Computed values

1. Ti2MnFe3 [P63/mmc]: r²SCAN unscreened Drude plasma frequency ħω_p 2.63 eV, energy of the lowest-lying plasmon 9.60 eV, plasmonic quality factor −ε1/ε2 at 633 nm 0.04, total solar absorptance of an opaque surface 40 %, visible light transmittance of a 10 nm film 17 %, spectral width of the hyperbolic regime 0.00 eV
2. Ba6Ga5 [Immm]: r²SCAN ΔHf -0.34 eV atom⁻¹
3. SnI2O6F2 [P21]: r²SCAN+rVV10 mh* (DOS) 12 m_e, NV (300 K) 1e+21 per cm³, energy separation between the two highest valence bands 0.00 eV
4. ScTiAg4 [P4/mmm]: r²SCAN net magnetization 0.00 μB/atom
5. Yb2CuGe4O12 [P-1]: r²SCAN on-site magnetic moment m_Yb 0.95 Bohr magnetons, on-site magnetic moment m_Cu -0.70 Bohr magnetons
6. Sc3Nb3Ru10B4 [Amm2]: r²SCAN 3d-projected local density of states at the Fermi level per eV per scandium atom 0.43, 4d-projected local density of states at the Fermi level per eV per niobium atom 0.50, 4d-projected local density of states at the Fermi level per eV per ruthenium atom 0.67, 2p-projected local density of states at the Fermi level per eV per boron atom 0.22
7. AuCr2Te4 [Fd-3m]: r²SCAN+rVV10 ⟨V_Bader⟩(Au) 28.0 Å^3, ⟨V_Bader⟩(Cr) 12.3 Å^3, ⟨V_Bader⟩(Te) 32.7 Å^3
8. Ni5Ir3 [P4/mmm]: r²SCAN volume-specific absorption cross-section σ_abs/V of a small sphere in H₂O (400–700 nm) 9.6 μm²/μm³, volume-specific absorption cross-section σ_abs/V of a small sphere in H₂O (700–1350 nm) 2.2 μm²/μm³
9. K2MnUTe4 [P2/m]: r²SCAN+rVV10 on-site magnetic moment m_Mn 4.52 Bohr magnetons, on-site magnetic moment m_U 2.28 Bohr magnetons
10. SiPI [Pca21]: r²SCAN+rVV10 shifted to the HSE06 gap refractive index along the a axis at 589 nm 2.63, refractive index at 589 nm for light polarized along b 2.80, index of refraction along c at a wavelength of 589 nm 2.76
11. Y2GaSi [P21/m]: r²SCAN average volume per atom 22.8 Å³ per atom
12. ZrCl4 [P2/c]: r²SCAN+rVV10 Pugh's ratio B/G 1.67, P-wave velocity VP 2.89 km/s, shear sound velocity 1.67 km/s, mean sound velocity vm 1.85 km/s, Debye temperature 183 K, κ_min 0.38 W/m·K
13. Ba6As2PCl3 [C2/m]: r²SCAN+rVV10 ⟨V_Bader⟩(Ba) 30.0 Å^3, ⟨V_Bader⟩(As) 46.3 Å^3, ⟨V_Bader⟩(P) 43.4 Å^3, ⟨V_Bader⟩(Cl) 36.7 Å^3
14. C12H13IN2O4 [P21]: r²SCAN+rVV10 ΔHf -0.32 eV atom⁻¹
15. DyCo4B4 [P42/nmc]: r²SCAN density of states at the Fermi energy 0.38 per eV per atom
16. ErPdAl [Pnma]: r²SCAN ε2^inter(0.5 eV) 47, ε2^inter(0.75 eV) 36, ε2^inter(1 eV) 36, ε2^inter(1.25 eV) 36, ε2^inter(1.5 eV) 30, ε2^inter(2 eV) 18
17. MnCo2InC [P4/mmm]: r²SCAN 5p orbital population per In atom (occupied states) 2.5, DOS-weighted average of E − EF over occupied In 5p states -3.76 eV, 2p orbital population per C atom (occupied states) 3.6, DOS-weighted average of E − EF over occupied C 2p states -5.18 eV
18. Rh12Si5 [I4/m]: r²SCAN reflectivity (450 nm) 52 %, reflectivity (550 nm) 58 %, reflectivity (633 nm) 62 %, reflectivity (650 nm) 63 %
19. ScMg3Pd3 [R3m]: r²SCAN bulk modulus B 85 GPa
20. Ni5GeTe2 [I4/mmm]: r²SCAN+rVV10 G 38.6 GPa, Young's modulus of elasticity 93.4 GPa, Poisson ratio 0.21, density ρ 8.10 g cm⁻³, inverse volume compressibility 49.5 GPa, universal anisotropy factor AU 0.87
21. Cr5O12 [Pbcn]: r²SCAN+U G 50.5 GPa, Young's modulus of elasticity 122 GPa, Poisson ratio 0.20, density ρ 3.71 g cm⁻³, inverse volume compressibility 67.4 GPa, universal anisotropy factor AU 0.11
22. CaSb [P63/mmc]: r²SCAN+rVV10 11 component of the elastic stiffness tensor in Voigt notation 70.3 GPa, 12 component of the elastic stiffness tensor in Voigt notation 35.4 GPa, 13 component of the elastic stiffness tensor in Voigt notation 17.6 GPa, 33 component of the elastic stiffness tensor in Voigt notation 105 GPa, 44 component of the elastic stiffness tensor in Voigt notation 24.2 GPa
23. Cu2(SeH)Se [C2/m]: r²SCAN+rVV10 (ρλ)_max (worst transport axis) 35.3 ×10⁻¹⁶ Ω m²
24. USe2I2 [P-1]: r²SCAN+rVV10 in-plane conduction-band effective mass 20 m_e, density of states effective mass for electrons 8.6 m_e, effective density of states in the conduction band at 300 K 6.3e+20 per cm³, CB1–CB2 separation within the CBM spin channel 0.01 eV, hole effective mass 36 m_e, hole effective mass parallel to the layers 46 m_e